Simulation summary

Crystal	Symmetry	Case	Method	Remark	Result
TiB2	P6/mmm	Os diffusion by exchange with a vacancy, at a Ti lattice site with a paired Ti vacancy, rich limits bounded by the pure elements or by spontaneously forming vacancies, no competing compounds included	RPBE on r2SCAN geometries	the same calculation in r2SCAN missed its lab check; may not be converged with the cell's size; diffusion in real samples may be far faster	activation energy for diffusion including vacancy formation in the titanium-rich limit 9.68 eV; activation energy for diffusion including vacancy formation in the boron-rich limit 6.57 eV
AlSc	Pm-3m	Co diffusion by exchange with a vacancy, at an Al lattice site with a paired Al vacancy, rich limits bounded by the pure elements or by spontaneously forming vacancies, no competing compounds included	optB86b-vdW on r2SCAN geometries	the same calculation in r2SCAN missed its lab check; the whole cell distorts, so it may depend on the cell's size; an upper bound; diffusion in real samples may be far faster	activation energy for diffusion including vacancy formation in the scandium-rich limit 2.81 eV; activation energy for diffusion including vacancy formation in the aluminum-rich limit 3.76 eV
ZrB2	P6/mmm	Pd diffusion by exchange with a vacancy, at a Zr lattice site with a paired Zr vacancy, rich limits bounded by the pure elements or by spontaneously forming vacancies, no competing compounds included	PBEsol on r2SCAN geometries	the same calculation in r2SCAN missed its lab check; may not be converged with the cell's size; diffusion in real samples may be far faster	activation energy for diffusion including vacancy formation in the zirconium-rich limit 10.08 eV; activation energy for diffusion including vacancy formation in the boron-rich limit 6.84 eV
TaC	Fm-3m	Na migration by the vacancy mechanism, on Ta's site, paired with a vacancy of Ta, rich limits set by the pure elements or spontaneous vacancies, ignoring other compounds	r²SCAN	this method missed its lab check; diffusion in real samples may be far faster	activation energy for diffusion including vacancy formation in the tantalum-rich limit 8.07 eV; activation energy for diffusion including vacancy formation in the carbon-rich limit 7.44 eV
MoP	P-6m2	Pd diffusion by exchange with a vacancy, at a P lattice site with a paired P vacancy, rich limits bounded by the pure elements or by spontaneously forming vacancies, no competing compounds included	PBEsol on r2SCAN geometries	the same calculation in r2SCAN missed its lab check; diffusion in real samples may be far faster	activation energy for diffusion including vacancy formation in the molybdenum-rich limit 3.37 eV; activation energy for diffusion including vacancy formation in the phosphorus-rich limit 4.90 eV
RhSi	Pnma	Au diffusion by exchange with a vacancy, substitutional on the Rh site, paired with a Rh vacancy, b < a < c setting, chemical potentials limited by the elemental phases or spontaneous vacancy formation, competing compounds neglected	r²SCAN	this method missed its lab check; an upper bound; diffusion in real samples may be far faster	activation energy for diffusion including vacancy formation in the rhodium-rich limit 5.77 eV; activation energy for diffusion including vacancy formation in the silicon-rich limit 4.08 eV
Nb4N3	I4/mmm	Ir diffusion by exchange with a vacancy, at a Nb lattice site with a paired Nb vacancy, rich limits bounded by the pure elements or by spontaneously forming vacancies, no competing compounds included	optB86b-vdW on r2SCAN geometries	the same calculation in r2SCAN missed its lab check; diffusion in real samples may be far faster	activation energy for diffusion including vacancy formation in the niobium-rich limit 5.03 eV; activation energy for diffusion including vacancy formation in the nitrogen-rich limit 3.01 eV
RuSi	Pm-3m	Co migration by the vacancy mechanism, on Si's site, paired with a vacancy of Si, rich limits set by the pure elements or spontaneous vacancies, ignoring other compounds	RPBE on r2SCAN geometries	the same calculation in r2SCAN missed its lab check; a structure wasn't relaxed in its final electronic state; may not be converged with the cell's size; diffusion in real samples may be far faster	activation energy for diffusion including vacancy formation in the ruthenium-rich limit 2.75 eV; activation energy for diffusion including vacancy formation in the silicon-rich limit 3.22 eV
AlOs	Pm-3m	K diffusion by exchange with a vacancy, at an Al lattice site with a paired Al vacancy, rich limits bounded by the pure elements or by spontaneously forming vacancies, no competing compounds included	r²SCAN	this method missed its lab check; diffusion in real samples may be far faster	activation energy for diffusion including vacancy formation in the osmium-rich limit 4.35 eV; activation energy for diffusion including vacancy formation in the aluminum-rich limit 5.23 eV
MoSi2	I4/mmm	Pd diffusion by exchange with a vacancy, at a Mo lattice site with a paired Mo vacancy, rich limits bounded by the pure elements or by spontaneously forming vacancies, no competing compounds included	RPBE on r2SCAN geometries	the same calculation in r2SCAN missed its lab check; may not be converged with the cell's size; an upper bound; diffusion in real samples may be far faster	activation energy for diffusion including vacancy formation in the molybdenum-rich limit 9.12 eV; activation energy for diffusion including vacancy formation in the silicon-rich limit 7.74 eV
TiSi2	Fddd	Rh migration by the vacancy mechanism, starting from Rh on Si's site and a vacancy of Si, whose lowest pair has Rh moved to Ti's site, axes a < b < c, rich limits set by the pure elements or spontaneous vacancies, ignoring other compounds	r²SCAN	this method missed its lab check; diffusion in real samples may be far faster	activation energy for diffusion including vacancy formation in the titanium-rich limit 1.83 eV; activation energy for diffusion including vacancy formation in the silicon-rich limit 2.62 eV
TiRu	Pm-3m	Zn diffusion by exchange with a vacancy, at a Ti lattice site with a paired Ti vacancy, rich limits bounded by the pure elements or by spontaneously forming vacancies, no competing compounds included	r²SCAN	this method missed its lab check; may not be converged with the cell's size; an upper bound; diffusion in real samples may be far faster	activation energy for diffusion including vacancy formation in the ruthenium-rich limit 5.09 eV; activation energy for diffusion including vacancy formation in the titanium-rich limit 6.79 eV
Ti2CN	I41/amd	Ge diffusion by exchange with a vacancy, atomically ordered alloy, impurity substituting for titanium and paired with a vacant titanium site	RPBE on r2SCAN geometries	the same calculation in r2SCAN missed its lab check; diffusion in real samples may be far faster	Q with thermal equilibrium vacancies (relative to bulk Ti) 8.57 eV
WSi2	I4/mmm	Sc diffusion by exchange with a vacancy, at a W lattice site with a paired W vacancy, rich limits bounded by the pure elements or by spontaneously forming vacancies, no competing compounds included	RPBE on r2SCAN geometries	the same calculation in r2SCAN missed its lab check; may not be converged with the cell's size; an upper bound; diffusion in real samples may be far faster	activation energy for diffusion including vacancy formation in the tungsten-rich limit 9.10 eV; activation energy for diffusion including vacancy formation in the silicon-rich limit 8.19 eV
Au	Fm-3m	Al migration by the vacancy mechanism, on Au's site, paired with a vacancy of Au	optB86b-vdW on r2SCAN geometries	the same calculation in r2SCAN missed its lab check on differences between solutes	activation energy of diffusion with equilibrium vacancies 0.91 eV; activation energy for diffusion with a frozen-in vacancy concentration 0.30 eV
Hf	P63/mmc	Bi diffusion by exchange with a vacancy, on the Hf sublattice, in a pair with one Hf vacancy	r²SCAN	this method missed its lab check on differences between solutes	activation energy of diffusion with equilibrium vacancies 3.11 eV; activation energy for diffusion with a frozen-in vacancy concentration 0.59 eV